DFT results

* NaPbBrF₂ (P4mm): r2SCAN mean Bader charge (Na) 0.90 e, mean Bader charge (Pb) 1.48 e, mean Bader charge (Br) -0.73 e, mean Bader charge (F) -0.82 e
* Y-Mg-Zn compound Y₂Mg₃Zn₂ (C2/m): r2SCAN mean Bader charge (Y) 1.44 e, mean Bader charge (Mg) 0.65 e, mean Bader charge (Zn) -2.41 e
* lutetium aluminum silicide Lu₂AlSi₂ (Immm): r2SCAN mean Bader charge (Lu) 1.47 e, mean Bader charge (Al) 0.88 e, mean Bader charge (Si) -1.91 e
* rubidium potassium iron sulfide RbKFe₄S₆ (Amm2): r2SCAN mean Bader charge (Rb) 0.85 e, mean Bader charge (K) 0.87 e, mean Bader charge (Fe) 0.99 e, mean Bader charge (S) -0.95 e
* LaPdSi3 (P2/m): r2SCAN mean Bader charge (La) 1.51 e, mean Bader charge (Pd) -1.09 e, mean Bader charge (Si) -0.14 e
* Rb₄I₃Cl (Cmmm): r²SCAN+rVV10 mean Bader charge (Rb) 0.83 e, mean Bader charge (I) -0.82 e, mean Bader charge (Cl) -0.87 e
* Mg-Ir-Zn compound Mg₈Ir₂Zn (C2/m): r2SCAN mean Bader charge (Mg) 1.46 e, mean Bader charge (Ir) -4.53 e, mean Bader charge (Zn) -2.65 e
* Sc-Pd-In compound Sc₃Pd₂In₃ (P6̄2m): r2SCAN mean Bader charge (Sc) 1.55 e, mean Bader charge (Pd) -1.52 e, mean Bader charge (In) -0.53 e
* yttrium selenide YSe₂ (Immm): r²SCAN+rVV10 mean Bader charge (Y) 1.94 e, mean Bader charge (Se) -0.97 e
* magnesium iron ruthenium phosphide MgFe₃Ru₃P₄ (P6̄m2): r2SCAN mean Bader charge (Mg) 1.67 e, mean Bader charge (Fe) 0.37 e, mean Bader charge (Ru) 0.04 e, mean Bader charge (P) -0.72 e
* W (Im-3m): r2SCAN mean Bader charge (W) 0.00 e
* Ba-Rh-Ga compound BaRhGa (P4/nmm): r²SCAN+rVV10 mean Bader charge (Ba) 1.11 e, mean Bader charge (Rh) -0.81 e, mean Bader charge (Ga) -0.31 e
* Y2Fe3Co (R-3m): r2SCAN mean Bader charge (Y) 1.42 e, mean Bader charge (Fe) -0.62 e, mean Bader charge (Co) -0.97 e
* Ca-Ti-Pd compound CaTiPd₆ (P4/mmm): r2SCAN mean Bader charge (Ca) 1.32 e, mean Bader charge (Ti) 1.60 e, mean Bader charge (Pd) -0.49 e
* palladium aluminum chromium oxide PdAlCrO₆ (P4₂nm): r2SCAN mean Bader charge (Pd) 1.61 e, mean Bader charge (Al) 2.60 e, mean Bader charge (Cr) 2.20 e, mean Bader charge (O) -1.07 e
* Fe-Co compound Fe₃Co (Pmma): r2SCAN mean Bader charge (Fe) 0.07 e, mean Bader charge (Co) -0.20 e
* rhenium fluoride ReF₆ (Pnma): r²SCAN+rVV10 mean Bader charge (Re) 3.27 e, mean Bader charge (F) -0.54 e
* Ca-Hf-Rh compound Ca₃HfRh₄ (P4/mmm): r2SCAN mean Bader charge (Ca) 1.26 e, mean Bader charge (Hf) 1.68 e, mean Bader charge (Rh) -1.36 e
* Mn2SnV3(PO4)6 (P1): r²SCAN+U mean Bader charge (Mn) 1.63 e, mean Bader charge (Sn) 2.75 e, mean Bader charge (V) 2.17 e, mean Bader charge (P) 3.91 e, mean Bader charge (O) -1.50 e
* Sr3In5 (Cmcm): r2SCAN mean Bader charge (Sr) 1.33 e, mean Bader charge (In) -0.80 e
* magnesium selenide MgSe (Pm3̄n): r²SCAN+rVV10 mean Bader charge (Mg) 1.66 e, mean Bader charge (Se) -1.66 e
* Li2PbSiS4 (I-42m): r2SCAN mean Bader charge (Li) 0.89 e, mean Bader charge (Pb) 1.16 e, mean Bader charge (Si) 2.71 e, mean Bader charge (S) -1.41 e
* scheelite-type ZrGeO₄: r2SCAN mean Bader charge (Zr) 2.74 e, mean Bader charge (Ge) 2.52 e, mean Bader charge (O) -1.32 e
* francium chromium fluoride FrCrF₄ (P6̄2m): r²SCAN+U mean Bader charge (Fr) 0.95 e, mean Bader charge (Cr) 2.07 e, mean Bader charge (F) -0.76 e
* C₂₁H₁₆NOP (P1̄): r²SCAN+rVV10 mean Bader charge (C) -0.03 e, mean Bader charge (H) 0.09 e, mean Bader charge (P) 1.68 e, mean Bader charge (O) -1.25 e, mean Bader charge (N) -1.37 e
* titanium copper carbide Ti₄CuC₂ (Cmcm): r2SCAN mean Bader charge (Ti) 1.44 e, mean Bader charge (Cu) -1.66 e, mean Bader charge (C) -2.05 e
* HfTiCo2Sb2 (Pm): r2SCAN mean Bader charge (Hf) 1.56 e, mean Bader charge (Ti) 1.38 e, mean Bader charge (Co) -0.96 e, mean Bader charge (Sb) -0.51 e
* Ba-Pd-Cu-Ga compound Ba₂Pd₃CuGa₄ (P4̄m2): r2SCAN mean Bader charge (Ba) 1.25 e, mean Bader charge (Pd) -0.89 e, mean Bader charge (Cu) -0.33 e, mean Bader charge (Ga) 0.12 e
* Pb₄SnPoS₄ (R3m): r²SCAN+rVV10 mean Bader charge (Pb) 0.99 e, mean Bader charge (Sn) 0.83 e, mean Bader charge (Po) -0.61 e, mean Bader charge (S) -1.05 e
* Cu-Al compound Cu₂Al₅ (C2/c): r2SCAN mean Bader charge (Cu) -3.16 e, mean Bader charge (Al) 1.26 e
* V-Rh-Zn compound VRh₅Zn₄ (P4/mmm): r2SCAN mean Bader charge (V) 1.25 e, mean Bader charge (Rh) -0.61 e, mean Bader charge (Zn) 0.45 e
* potassium nickel vanadium selenide K₂NiVSe₄ (Fddd): r²SCAN+rVV10 mean Bader charge (K) 0.83 e, mean Bader charge (Ni) 0.35 e, mean Bader charge (V) 1.38 e, mean Bader charge (Se) -0.85 e